Computed values

When K$_{2}$Al$_{2}$Sb$_{2}$O$_{7}$ in P$\bar{3}$m1 is calculated with HSE06, the theoretical smallest valence-to-conduction band separation at the same k-point is 4.77 eV, the theoretical band gap in the presence of spin-orbit coupling is 4.51 eV and the theoretical lowest direct bandgap including spin-orbit interaction is 4.76 eV.
We ran r2SCAN on Ba$_{3}$AgTe$_{2}$O$_{9}$ in P$\bar{3}$m1 and found that its ρλ along the worst axis is 163 ×10⁻¹⁶ Ω m².
When CaYIrGe$_{2}$ in C2/m is calculated with r2SCAN, the E$_{f}$ is -0.90 eV atom⁻¹.
When Zr$_{2}$O in P$\bar{3}$m1 is calculated with r2SCAN, the Bader partial charge averaged over Zr sites is 0.75 e and the Bader partial charge averaged over O sites is -1.51 e.
When Ca$_{2}$ScAg$_{3}$ in P4/mmm is calculated with r2SCAN, the 400–700 nm absorption cross section per volume of a sphere in water in the small-particle limit is 42 μm²/μm³ and the 700–1350 nm absorption cross section per volume of a sphere in water in the small-particle limit is 7.0 μm²/μm³.
When Mn$_{6}$O$_{7}$F$_{5}$ in Cm is calculated with r2SCAN+U, the n-type DOS effective mass is 8.5 m_0, the N$_{c}$ at 300 K is 6.2e+20 per cm³, the energy difference from the first conduction band to the next with the same spin is 0.05 eV, the hole effective mass m$_{h}$* is 12 m_0, the m$_{h}$* (DOS) is 11 m_0 and the valence band effective density of states N$_{v}$ at 300 K is 8.6e+20 per cm³.
We ran r2SCAN on HfMnZn$_{11}$ in C2/m and found that its plasma energy ħω_p is 3.07 eV, its rms Fermi velocity ⟨v_F²⟩^(1/2) is 4.73 ×10⁵ m/s, its electrical resistivity times electron MFP is 26.5 ×10⁻¹⁶ Ω m², its lowest plasma frequency ω$_{p}$ is 2.36 eV, its maximum plasma frequency is 3.92 eV and its figure of merit ρλ along the optimal transport axis is 17.4 ×10⁻¹⁶ Ω m².
We ran r2SCAN on Sr$_{7}$Sn$_{3}$O$_{2}$ in Cmmm and found that its Bader partial charge averaged over Sr sites is 1.33 e, its Bader partial charge averaged over Sn sites is -2.06 e and its Bader partial charge averaged over O sites is -1.56 e.
When Fe$_{2}$Pt in I4$_{1}$/amd is calculated with r2SCAN (remark: elastically unstable), the density is 12.7 g cm⁻³.
We ran r2SCAN shifted to the HSE06 gap on AcTcO$_{4}$Br in C2/m and found that its refractive index in the long-wavelength limit is 1.95, its ε$_{∞}$ is 3.82, its real part of the complex refractive index at 589 nm is 1.99, its long-wavelength Δn is 0.157, its Δn at 589 nm is 0.178 and its direct absorption edge (α = 1 μm⁻¹) is 1.93 eV.
When BaAgCoF6 in P1 is calculated with HSE06, the theoretical VBM–CBM gap is 3.35 eV.
When RbLaI$_{4}$ in C2/c is calculated with r2SCAN+rVV10, the volume is 58.8 Å^3/atom.
We ran r2SCAN on TiRhIn$_{5}$ in P4/mmm and found that its log-log slope of magnetic moment versus volume is 3.95 and its bulk modulus is 88.2 GPa.
We ran r2SCAN on Ca$_{2}$InS$_{4}$ in P$\bar{1}$ and found that its energy above the convex hull is 69 meV per atom, its atomization energy per atom is 4.24 eV atom⁻¹ and its density is 3.24 g cm⁻³.
We ran r2SCAN+rVV10 on SrPa$_{2}$Se$_{6}$ in P$\bar{3}$1m and found that its ab-plane effective electron mass is 9.0 m_0 and its conduction-band effective mass along c is 18 m_0.
We ran r2SCAN on YMgB14 in Imma and found that its interband part of Im ε(ω) at a photon energy of 0.5 eV is 14, its interband part of Im ε(ω) at a photon energy of 0.75 eV is 12, its interband part of Im ε(ω) at a photon energy of 1 eV is 6.7, its interband part of Im ε(ω) at a photon energy of 1.25 eV is 5.9, its interband part of Im ε(ω) at a photon energy of 1.5 eV is 6.1 and its interband part of Im ε(ω) at a photon energy of 2 eV is 2.9.
We ran r2SCAN on La3NpP2N8 in P-3m1 and found that its mean La Bader volume is 19.2 Å^3, its mean Np Bader volume is 14.6 Å^3, its mean P Bader volume is 3.5 Å^3 and its mean N Bader volume is 14.5 Å^3.
When CaCo$_{2}$Ge$_{2}$ in P4/nmm is calculated with r2SCAN, the net spin moment is 0.00 μB/atom.
We ran r2SCAN on Ag$_{3}$In(AsO$_{4}$)$_{2}$ in C2/m and found that its magnitude of C$_{Q}$(As) is 17.8 MHz and its highest zero-field quadrupole resonance frequency of the As nuclei is 9.95 MHz.
When TmYCr$_{2}$O$_{8}$ in F222 is calculated with r2SCAN+U, the a-axis hole effective mass is 2.7 m_0, the effective mass of holes in the b direction is 8.6 m_0 and the hole effective mass along the c axis is 9.7 m_0.
We ran r2SCAN on Heusler YPd$_{2}$Bi and found that its Y 4d partial density of states at the Fermi level per eV per Y atom is 0.43, its Pd 4d partial density of states at the Fermi level per eV per Pd atom is 0.13, its Bi 6s partial density of states at the Fermi level per eV per Bi atom is 0.028 and its Bi 6p partial density of states at the Fermi level per eV per Bi atom is 0.17.
We ran r2SCAN+rVV10 on La$_{3}$SbSe$_{2}$ in P$\bar{3}$m1 and found that its mean La Bader volume is 23.9 Å^3, its mean Sb Bader volume is 42.1 Å^3 and its mean Se Bader volume is 33.9 Å^3.
When SrAgGa$_{2}$Al in I$\bar{4}$m2 is calculated with r2SCAN, the volume is 21.1 Å^3/atom.
We ran r2SCAN+rVV10 on HgIF in P21/m and found that its effective mass of electrons along the crystallographic b axis is 0.18 m_0, its effective mass m$_{n}$* for electrons 19° away from the c axis is 0.23 m_0 and its electron effective mass at 19° from the normal to the bc plane is 0.47 m_0.
We ran r2SCAN on La2Pd4AgP3 in P-4m2 and found that its electric field gradient V$_{zz}$ at La is 2.32 ×10²¹ V/m², its EFG asymmetry parameter η at the La site is 0.01, its magnitude of C$_{Q}$(La) is 11.6 MHz, its highest zero-field quadrupole resonance frequency of the La nuclei is 2.48 MHz, its electric field gradient V$_{zz}$ at Ag is 6.67 ×10²¹ V/m² and its EFG asymmetry parameter η at the Ag site is 0.00.
When FeSeBr$_{7}$ in Pc is calculated with r2SCAN+U+rVV10, the Bader partial charge averaged over Fe sites is 1.41 e, the Bader partial charge averaged over Se sites is 0.80 e and the Bader partial charge averaged over Br sites is -0.32 e.
When the Mössbauer signal from 99Ru nuclei in monoclinic Ag3RuF7 in Cm is calculated with r2SCAN, the chemical isomer shift of Ru relative to ruthenium metal is -0.52 mm/s, the e²qQ for Ru is 1.47 mm/s, the electric field gradient V$_{zz}$ at Ru is 19.0 ×10²¹ V/m² and the EFG asymmetry parameter η at the Ru site is 0.24.
We ran r2SCAN on Y$_{2}$O(CN$_{2}$)$_{2}$ in C2/c and found that its incompressibility is 120 GPa.
When Ca$_{2}$PtAl$_{4}$Ge$_{2}$ in I4/mmm is calculated with r2SCAN, the interband part of Im ε(ω) at a photon energy of 0.5 eV is 24, the interband part of Im ε(ω) at a photon energy of 0.75 eV is 16, the interband part of Im ε(ω) at a photon energy of 1 eV is 12, the interband part of Im ε(ω) at a photon energy of 1.25 eV is 7.7, the interband part of Im ε(ω) at a photon energy of 1.5 eV is 7.2 and the interband part of Im ε(ω) at a photon energy of 2 eV is 15.
When Co$_{2}$PtNb$_{4}$Se$_{12}$ in C2/m is calculated with r2SCAN+rVV10, the Co 3d partial density of states at the Fermi level per eV per Co atom is 0.072, the Pt 5d partial density of states at the Fermi level per eV per Pt atom is 0.37, the Nb 4d partial density of states at the Fermi level per eV per Nb atom is 0.28 and the Se 4p partial density of states at the Fermi level per eV per Se atom is 0.091.
When VAlGe in P4/nmm is calculated with r2SCAN, the E$_{f}$ is -0.28 eV atom⁻¹.
We ran r2SCAN on Ca2PdGa12 in P4/mmm and found that its mean Ca Bader volume is 14.6 Å^3, its mean Pd Bader volume is 20.1 Å^3 and its mean Ga Bader volume is 20.0 Å^3.